GaAl₅P₃Sb₃ (Cm, monoclinic), [010] axis strained uniaxially by -2%
functional: DFT (LDA)
energy relative to the unstrained cell: 2.990 meV/atom
uniaxial stress, positive in tension: -2.000 GPa

titanium orthosilicate (TiSiO₄) (P2, monoclinic), +1.2% (001) biaxial strain
functional: rigid-ion Morse (force field)
energy relative to the unstrained cell: 0.555 meV/atom
mean in-plane stress, positive in tension: 0.447 GPa

Fe₂PtNi₉ (P4/mmm, tetragonal), +3% (001) biaxial strain
functional: MACE-MPA-0 (machine-learned potential)
energy relative to the unstrained cell: 14.76 meV/atom
mean in-plane stress, positive in tension: 6.268 GPa

beta-quartz silicon dioxide, ε_biax = +1.6% in the (0001) plane, all other strains zero
functional: non-SCC DFTB (tight binding)
energy relative to the unstrained cell: 6.223 meV/atom
mean in-plane stress, positive in tension: 4.686 GPa

CuInPI (I2₁2₁2₁, orthorhombic), -1.5% (100) biaxial strain
functional: PET-OMat-S (machine-learned potential)
energy relative to the unstrained cell: 1.813 meV/atom
mean in-plane stress, positive in tension: -0.704 GPa

ordered Sn₀.₇₅Ge₀.₂₅O₂ (C2/m, monoclinic), [010] axis strained uniaxially by -0.8%
functional: rigid-ion Morse (force field)
energy relative to the unstrained cell: 0.859 meV/atom
uniaxial stress, positive in tension: -3.069 GPa

Be₄La₂YScO₁₀ (P1, triclinic), -3% [001] uniaxial strain, lateral dimensions fixed
functional: DFT (PBEsol)
energy relative to the unstrained cell: 6.286 meV/atom
uniaxial stress, positive in tension: -6.282 GPa

scandium orthoniobate (ScNbO₄) (Pmn2₁, orthorhombic), [001] axis strained uniaxially by -3%
functional: DFT (PBEsol)
energy relative to the unstrained cell: 7.748 meV/atom
uniaxial stress, positive in tension: -7.199 GPa

ordered Ge₂.₅Si₀.₅N₄ (Pm, monoclinic), ε_biax = -3.6% in the (001) plane, all other strains zero
functional: DFT (PBEsol)
energy relative to the unstrained cell: 48.28 meV/atom
mean in-plane stress, positive in tension: -18.85 GPa

wadsleyite (dimagnesium silicate) (Imma, orthorhombic), [001] axis strained uniaxially by +1%
functional: rigid-ion Morse (force field)
energy relative to the unstrained cell: 0.528 meV/atom
uniaxial stress, positive in tension: 1.684 GPa

ordered Mg₀.₅Zn₀.₅O (P3m1, trigonal), [11-20] axis strained uniaxially by -0.75%
functional: PET-OMAD-S (machine-learned potential)
energy relative to the unstrained cell: 0.238 meV/atom
uniaxial stress, positive in tension: -0.880 GPa

ordered Ti₀.₅Hf₀.₅O₂ (F-43m, cubic), -0.5% (001) biaxial strain
functional: DFT (r2SCAN)
energy relative to the unstrained cell: 0.241 meV/atom
mean in-plane stress, positive in tension: -0.295 GPa

HfSiC₂ (P6₃mc, hexagonal), ε_biax = +1.5% in the (0001) plane, all other strains zero
functional: DFT (LDA)
energy relative to the unstrained cell: 7.034 meV/atom
mean in-plane stress, positive in tension: 5.794 GPa

In₃GaPSb₃ (Pmm2, orthorhombic), +1.5% (001) biaxial strain
functional: r2SCAN+D3(BJ)-ATM
energy relative to the unstrained cell: 3.169 meV/atom
mean in-plane stress, positive in tension: 1.083 GPa

PbZrO3 (Amm2), +2% biaxial strain in the (001) plane
functional: DFT (PBEsol)
energy relative to the unstrained cell: 9.022 meV/atom
mean in-plane stress, positive in tension: 4.994 GPa

InGa₃Al₂N₆ (Cm, monoclinic), ε_biax = +3% in the (001) plane, all other strains zero
functional: PET-OMat-S (machine-learned potential)
energy relative to the unstrained cell: 24.49 meV/atom
mean in-plane stress, positive in tension: 10.25 GPa

Mo₂Ag₂Cu (I4mm, tetragonal), applied [100]–[001] shear of +6.75%
functional: EAM (force field)
energy relative to the unstrained cell: 14.15 meV/atom
shear stress: 4.048 GPa

Fe₂Mo (P6₃/mmc, hexagonal), +2% (10-10) biaxial strain
functional: EAM (force field)
energy relative to the unstrained cell: 11.38 meV/atom
mean in-plane stress, positive in tension: 6.864 GPa

Hf₂ZrNbO₈ (Pmm2, orthorhombic), -1% (001) biaxial strain
functional: PET-OMat-S (machine-learned potential)
energy relative to the unstrained cell: 3.818 meV/atom
mean in-plane stress, positive in tension: -5.522 GPa

Na3Cl2Br (I4/mmm), +3% biaxial strain in the (110) plane, other dimensions held
functional: PW91
energy relative to the unstrained cell: 6.463 meV/atom
mean in-plane stress, positive in tension: 1.285 GPa

zinc-blende InP (F-43m), +2% uniaxial strain along [111], other dimensions held
functional: Vashishta (force field)
energy relative to the unstrained cell: 3.761 meV/atom
uniaxial stress, positive in tension: 2.357 GPa

MgZn₂O₃ (Cmc2₁, orthorhombic), ε_biax = +3% in the (001) plane, all other strains zero
functional: DFT (PBE)
energy relative to the unstrained cell: 18.34 meV/atom
mean in-plane stress, positive in tension: 7.685 GPa

HfTaSi₂O₈ (C2/m, monoclinic), -2.25% (100) biaxial strain
functional: r2SCAN+D3(BJ)
energy relative to the unstrained cell: 15.34 meV/atom
mean in-plane stress, positive in tension: -9.103 GPa

ordered Ge₀.₁₂₅Si₀.₈₇₅ (R3m, rhombohedral), +1.6% (0001) biaxial strain
functional: Tersoff (force field)
energy relative to the unstrained cell: 6.884 meV/atom
mean in-plane stress, positive in tension: 3.270 GPa

Mg2CdHg3O6 (R3), +2% biaxial strain in the (0001) plane
functional: CHGNet 0.3.0 (machine-learned potential)
energy relative to the unstrained cell: 4.169 meV/atom
mean in-plane stress, positive in tension: 2.105 GPa

zinc orthosilicate (Zn₂SiO₄) (I-42d, tetragonal), -1.5% (001) biaxial strain
functional: rigid-ion Morse (force field)
energy relative to the unstrained cell: 1.471 meV/atom
mean in-plane stress, positive in tension: -1.309 GPa

ordered WS₁.₂₅Se₀.₇₅ (P3m1, trigonal), -0.5% (0001) biaxial strain
functional: GFN1-xTB (tight binding)
energy relative to the unstrained cell: 0.632 meV/atom
mean in-plane stress, positive in tension: -1.156 GPa

InCu₃O₂ (P2, monoclinic), +2.4% (001) biaxial strain
functional: DFT (PBE)
energy relative to the unstrained cell: 1.284 meV/atom
mean in-plane stress, positive in tension: 0.655 GPa

ordered CuCl₀.₇₅Br₀.₂₅ (P3m1, trigonal), [1-100] axis strained uniaxially by -1.2%
functional: GFN1-xTB (tight binding)
energy relative to the unstrained cell: 0.360 meV/atom
uniaxial stress, positive in tension: -0.435 GPa

W₂MoSi₆ (C2/m, monoclinic), +1.5% [100] uniaxial strain, lateral dimensions fixed
functional: PET-OMat-S (machine-learned potential)
energy relative to the unstrained cell: 4.242 meV/atom
uniaxial stress, positive in tension: 6.514 GPa

antimony(III) selenide (Sb₂Se₃) (Pnma, orthorhombic), -4.5% [001] uniaxial strain, lateral dimensions fixed
functional: PET-OMat-S+D3(BJ) (machine-learned potential)
energy relative to the unstrained cell: 10.90 meV/atom
uniaxial stress, positive in tension: -3.105 GPa

KMgP (P4/nmm), -1.5% biaxial strain in the (110) plane
functional: PET-OMat-S+D3(BJ) (machine-learned potential)
energy relative to the unstrained cell: 2.862 meV/atom
mean in-plane stress, positive in tension: -1.319 GPa